Crystal; System; Theory; Remark; Result
amorphous SiO2 with 4.1 OH per nm², carrying the product of O-H* + Ru(dmpd)2 → O-Ru(dmpd)* + Hdmpd; reaction Ru(dmpd)* + H2 → RuH(dmpd)* + H* (with that H on an atom that held the fragment), 1.45 nm² cell, gas at 10 Pa; transition-state theory on rev-vdW-DF2//r²SCAN+rVV10; "not checked against measurements; one patch of a glass that a learned potential made; the precursor's own reaction is doubtful; the slab has a lower form"; log10 of the rate constant of the reaction from the adsorbed state in s⁻¹ (250 °C) 5.4
amorphous Si3N4 with surface densities of 4.3 NH2 and 4.3 NH per nm²; "reaction [C5H7O2]* + MoO2Br2 → Br* + [C5H7O2]MoO2Br at a full inhibitor layer of acetylacetone (enol) (bound by Hacac + NH2* → C5H7O2* + NH3; 3.4 per nm²), less one molecule per cell,, 1.16 nm² cell, gas at 10 Pa"; transition-state theory on rev-vdW-DF2//r²SCAN+rVV10; "not checked against measurements; its edge-sharing tetrahedra may be unusually reactive; one patch of a glass that a learned potential made; the slab has a lower form; with estimated vibrations"; log10 of the rate constant of the reaction from the adsorbed state in s⁻¹ (400 °C) -6.9